Calculated properties

We ran WC on Hf2CN in C2/m (at 1.5 GPa) and found that its DOS near EF (about ±0.2 eV) is 0.227 states/eV per atom.
When AsSe in P63/mmc (at 4.5 GPa) is calculated with HSE06+D3(BJ) (remark: doubtful), the DOS near EF (about ±0.2 eV) is 0.655 states/eV per atom.
When TaN in P63mc is calculated with GGA-PBEsol, the DOS near EF (about ±0.2 eV) is 0.225 states/eV per atom and the energy per atom referenced to the WC-type structure is 450.9 meV/atom.
When MgLa2Zn3 in P4/mmm (+4.5% shear strain between [110] and [001]) is calculated with r²SCAN+SOC, the DOS near EF (about ±0.2 eV) is 0.755 states/eV per atom, the energy relative to the unstrained structure is 4.400 meV/atom and the stress in shear is 1.371 GPa.
We ran r²SCAN+D3(BJ) on C2CuN2Se2 in C2/m (at 2 GPa) (remark: doubtful) and found that its DOS near EF (about ±0.2 eV) is 0.332 states/eV per atom and its largest local spin magnetic moment μ_spin is 0.000 μ_B.
When rock-salt HgSe in Fm-3m (at 1.5 GPa) is calculated with optB88-vdW, the DOS near EF (about ±0.2 eV) is 0.553 states/eV per atom and the average Fermi velocity is 6.423 10⁵ m/s.
When Hf5Cd3 in P4/mmm is calculated with N12, the DOS near EF (about ±0.2 eV) is 0.674 states/eV per atom.
We ran vdW-DF-C09 on MoPt3Cu2 in P4/mmm (+1% biaxial strain in the (001) plane, other dimensions held) and found that its DOS near EF (about ±0.2 eV) is 0.625 states/eV per atom.
We ran N12 on LaCoSnN in P4/nmm and found that its DOS near EF (about ±0.2 eV) is 0.778 states/eV per atom and its largest local spin magnetic moment μ_spin is 0.000 μ_B.
We ran GGA-PBEsol on Al2Co3 in R-3m and found that its DOS near EF (about ±0.2 eV) is 0.752 states/eV per atom, its near-EF spin polarization is -53.54 % and its largest local spin magnetic moment μ_spin is 1.249 μ_B.
We ran r²SCAN+rVV10+SOC on CoPtNi2Si4 in I4mm (+2.4% biaxial strain in the (001) plane) and found that its DOS near EF (about ±0.2 eV) is 0.305 states/eV per atom, its energy relative to the unstrained structure is 12.52 meV/atom and its mean biaxial stress (tension positive) is 6.636 GPa.
When LaZr2Si in Cmcm is calculated with r²SCAN+SOC, the DOS near EF (about ±0.2 eV) is 1.176 states/eV per atom.
We ran GGA-PBEsol on Ru2NiSnSi2 in P4/mmm and found that its DOS near EF (about ±0.2 eV) is 0.409 states/eV per atom, its G_Hill is 61.11 GPa, its E_Hill is 166.6 GPa, its C11 is 350.9 GPa, its C12 is 133.4 GPa and its C13 is 140.7 GPa.
When Ca4Rh2Au2CN in I4/mmm is calculated with r²SCAN, the DOS near EF (about ±0.2 eV) is 0.257 states/eV per atom, the G_Hill is 42.20 GPa, the E_Hill is 108.3 GPa, the C11 is 111.1 GPa, the C12 is 51.83 GPa and the C13 is 41.52 GPa.
We ran DFT-LDA on Pt3Cu4 in R3m and found that its DOS near EF (about ±0.2 eV) is 0.506 states/eV per atom.
We ran HSEsol+SOC on Ta2Cr in I4/mmm (+0.5% uniaxial strain along [110]) and found that its DOS near EF (about ±0.2 eV) is 0.731 states/eV per atom, its average Fermi velocity is 4.791 10⁵ m/s, its energy relative to the unstrained structure is 0.018 meV/atom and its uniaxial stress σ (positive in tension) is 0.129 GPa.